- Ta3W4 (space group I4/mmm), slab: large: RPBE (remark: +0.09 eV on another face) RPBE adsorption energy difference E_ads(N) − E_ads(O) -0.215 eV